Calculated properties

Pd$_2$K$_3$RbC$_4$ (P3m1) by r²SCAN+rVV10 -> calculated bandgap 1.60 eV
hexagonal antiperovskite Ba$_3$SbN (P6$_3$/mmc) by HSE06 -> calculated bandgap 1.43 eV
FeNiSr$_3$O$_7$ (I4mm) by r2SCAN -> calculated bandgap 0.00 eV
SnTi$_2$MgO$_6$ (R$\bar{3}$) by r2SCAN -> calculated bandgap 2.29 eV
TaCuRb$_2$S$_4$ (Fddd) by r²SCAN+rVV10 -> calculated bandgap 2.59 eV
AlNaTe$_2$ (I4/mcm) by r²SCAN+rVV10 -> calculated bandgap 1.73 eV
Cs2YIO6 (Fm-3m) by r²SCAN+rVV10 -> calculated bandgap 2.60 eV
Zn$_5$Au$_4$Ir (P4mm) by r2SCAN -> calculated bandgap 0.00 eV
Ag$_2$K$_2$GeSe$_4$ (Fddd) by r²SCAN+rVV10 -> calculated bandgap 1.49 eV [experiment: Ag2K2GeSe4 (orthorhombic): band gap = 2.0 eV]
Cs$_5$S$_2$Cl (P2$_1$/c) by HSE06 -> calculated bandgap 3.08 eV
TaInS$_3$I (P2$_1$/m) by r²SCAN+rVV10 -> calculated bandgap 0.00 eV
CrLi$_2$H$_4$ (I4/mmm) by r2SCAN -> calculated bandgap 1.43 eV
MoBeN$_2$ (P6$_3$mc) by HSE06 -> calculated bandgap 1.68 eV
Cu$_2$MgCaAs$_2$ (R$\bar{3}$m) by r2SCAN -> calculated bandgap 0.00 eV
K$_2$C$_2$ (Pnma) by HSE06 -> calculated bandgap 5.14 eV
LiHS·H$_2$O (Pmn2$_1$) by HSE06 -> calculated bandgap 5.32 eV
Ga$_2$RuNi (Fm$\bar{3}$m) by PBE -> calculated bandgap 0.00 eV
chalcopyrite CdGeP$_2$ (I$\bar{4}$2d) by HSE06 -> calculated bandgap 1.68 eV [experiment: band gap = 1.8 eV (0 K)]
rhombohedral AlBiO$_3$ by HSE06 -> calculated bandgap 4.22 eV
Na2ZrS3 (P21/m) by HSE06 -> calculated bandgap 2.27 eV
VK$_3$O$_4$ (P$\bar{1}$), start: r²SCAN by GW (G₀W₀@r²SCAN) -> calculated bandgap 6.78 eV
TaIrO$_4$ (Imma) by HSE06 -> calculated bandgap 1.77 eV
perovskite RhCaO$_3$ by r2SCAN -> calculated bandgap 0.00 eV
SnEu$_3$I$_2$ (P$\bar{3}$m1) by r²SCAN+rVV10 -> calculated bandgap 0.00 eV